Calculated properties

At the ωB97M(2)//PBE0-D3(BJ) level, the gas-phase reaction InCl2(NHMe) → InHCl2 + HN=CH2 (remark: not checked against measurements) shows a reaction enthalpy at 298 K of 109.1 kJ mol⁻¹.